DFT results

formula  case  method  remark  result
neutral Al atom interacting with a neutral V atom in vacuum  lowest-energy state found, zero impact parameter, as a function of c.m. collision energy  scalar-relativistic ωB97M-V  not checked against measurements  minimum internuclear distance at a collision energy of 1000 eV 0.4301 angstrom; minimum internuclear distance at a collision energy of 3000 eV 0.2788 angstrom
neutral Te atom interacting with a neutral Au atom in vacuum  lowest-energy state found, zero impact parameter, as a function of c.m. collision energy  scalar-relativistic PBE0  not checked against measurements  minimum internuclear distance at a collision energy of 1000 eV 0.770 angstrom; minimum internuclear distance at a collision energy of 3000 eV 0.567 angstrom
neutral Ca atom interacting with a neutral Zn atom in vacuum  lowest-energy state found, zero impact parameter, as a function of c.m. collision energy  scalar-relativistic Hartree-Fock  not checked against measurements  minimum internuclear distance at a collision energy of 1000 eV 0.517 angstrom; minimum internuclear distance at a collision energy of 3000 eV 0.3483 angstrom
neutral Ge atom interacting with a neutral As atom in vacuum  lowest-energy state found, zero impact parameter, as a function of c.m. collision energy  scalar-relativistic CCSD(T)  not checked against measurements  minimum internuclear distance at a collision energy of 1 eV 1.705 angstrom; minimum internuclear distance at a collision energy of 3 eV 1.635 angstrom; minimum internuclear distance at a collision energy of 10 eV 1.482 angstrom; minimum internuclear distance at a collision energy of 30 eV 1.276 angstrom; minimum internuclear distance at a collision energy of 100 eV 1.017 angstrom; minimum internuclear distance at a collision energy of 300 eV 0.803 angstrom